{"formula": "p(2×2)-reconstructed Si(100) slab (initially adsorbate-free, tilted dimers) with HCl added at an areal density of 5.1 nm⁻²", "case": "recoil ejection of H from the surface, H coordinated to 1 Si of the surface and sitting 0.81 Å below the top atom, one run after a 3.906 eV kick straight out along the normal, lateral cell area 1.18 nm², 0 K", "xc": "r²SCAN molecular dynamics", "H kinetic energy perpendicular to the surface at 2.05 fs [eV]": 2.97, "H kinetic energy perpendicular to the surface at 4.59 fs [eV]": 1.48, "H kinetic energy perpendicular to the surface at 8.18 fs [eV]": 0.56, "H kinetic energy perpendicular to the surface at 14.9 fs [eV]": 0.14, "H kinetic energy perpendicular to the surface at 49.8 fs [eV]": 0.00, "H kinetic energy perpendicular to the surface at 73.58 fs [eV]": 0.09}
{"formula": "amorphous GaZnO_x (Ga/Zn = 2/1)", "case": "O atom (bonded to 2 Ga and 1 Zn; 2.18 Å from the defect) at interstitial H (charge -1; as a hydroxyl; nearest metals Ga at 2.4 Å, Zn at 2.5 Å, Zn at 2.7 Å, Ga at 3.2 Å and Ga at 3.2 Å)", "xc": "LAK on r²SCAN geometries", "remark": "such values missed their lab check; a learned potential made the glass; metals trap two of the electrons", "¹⁷O QCC (C_Q) [MHz]": 3.84}
{"formula": "interstitial O near the SiO₂/4H-SiC interfaces on both polar faces", "case": "d = 7.2 Å into 4H-SiC, interface 1, 4H-SiC (0001) (Si face)/SiO₂, q = +2: bonded to 1 C + 2 Si, q = -2: bonded to 4 Si", "xc": "HISS", "remark": "one site in one model; a metastable level in HSE06; the same calculation in HSE06 missed its lab check", "ε(-1/-2) − E_VBM, 4H-SiC [eV]": 1.14}
{"formula": "W(NtBu)2(NMe2)2 adsorbed on fluorinated bixbyite Y2O3(111), with 3.1 bridging F per nm²", "case": "not dissociated, surface concentration 0.52E14 cm-2", "xc": "r²SCAN+rVV10 in VASP", "remark": "not checked against measurements", "adsorbate binding energy E_b (more negative = stronger binding) [eV]": -2.31}